Simulation summary

When the gas-phase dissociative ionization e⁻ + SnF(NH2)2 → SnF(NH2)⁺ + NH2 + 2 e⁻ is calculated with B2GP-PLYP-D3(BJ)//ωB97X-D3(BJ) (remark: not checked against measurements), the thermochemical onset at 0 K is 10.09 eV.
When the gas-phase ion-pair formation e⁻ + SnCl3(SMe) → SnCl3⁻ + SMe⁺ + e⁻ is calculated with ωB97M-V//ωB97X-D3(BJ) (remark: not checked against measurements), the thermochemical onset at 0 K is 7.84 eV.
We ran PBE0-D3(BJ)//ωB97X-D3(BJ) on the gas-phase dissociative ionization e⁻ + MgH(NEtMe) → MgH⁺ + NEtMe + 2 e⁻ (remark: not checked against measurements) and found that its thermochemical onset at 0 K is 9.84 eV.
We ran CCSD(T)//ωB97X-D3(BJ) on the gas-phase ion-pair dissociation e⁻ + CH2SH → H2CS⁺ + H⁻ + e⁻ (parent molecule: sulfanylmethyl radical) (remark: not checked against measurements) and found that its thermochemical onset at 0 K is 10.42 eV.
We ran PBE0-D3(BJ)//ωB97X-D3(BJ) on the electron-induced dipolar dissociation of gaseous IrO2(OH) into IrO2⁺ and OH⁻ (remark: not checked against measurements) and found that its thermochemical onset at 0 K is 12.53 eV.
We ran B2GP-PLYP-D3(BJ)//ωB97X-D3(BJ) on the gas-phase ion-pair formation e⁻ + CF2=CH → CF2C⁺ + H⁻ + e⁻ (parent molecule: 2,2-difluorovinyl radical) (remark: not checked against measurements) and found that its thermochemical onset at 0 K is 14.63 eV.
We ran ωB97M-V//ωB97X-D3(BJ) on dissociative ionization of gaseous AgCl(N2) by electron impact to give AgCl + N2⁺ + 2 e⁻ (remark: not checked against measurements) and found that its thermochemical onset at 0 K is 16.40 eV.
When electron-attachment-induced OH loss from gas-phase HfCl(OH)2 giving HfCl(OH)⁻ is calculated with r2SCAN-D4//ωB97X-D3(BJ) (remark: not checked against measurements), the thermochemical onset at 0 K is 4.96 eV.
We ran r2SCAN-D4//ωB97X-D3(BJ) on H atom elimination from PHCl2 upon gas-phase electron capture to leave the PCl2⁻ anion (remark: not checked against measurements) and found that its thermochemical onset at 0 K is 1.47 eV.
We ran ωB97M-V//ωB97X-D3(BJ) on the gas-phase ion-pair formation e⁻ + acnac → CH3NCCHC(O)CH3⁺ + CH3⁻ + e⁻ (parent molecule: the neutral radical of the 4-methylamino-3-penten-2-onato ligand) (remark: not checked against measurements) and found that its thermochemical onset at 0 K is 9.63 eV.
We ran ωB97M-V//ωB97X-D3(BJ) on the EI fragmentation MgI + e⁻ → I⁺ + Mg + 2e⁻ in the gas phase (remark: not checked against measurements) and found that its thermochemical onset at 0 K is 12.00 eV.
We ran B2GP-PLYP-D3(BJ)//ωB97X-D3(BJ) on the formation of [CF3]⁻ and rearranged [La(CF3)]⁺ from La(CF3)2(g) by an electron-impact ion-pair process (remark: not checked against measurements; the neutral has a lower form) and found that its thermochemical onset at 0 K is 5.39 eV.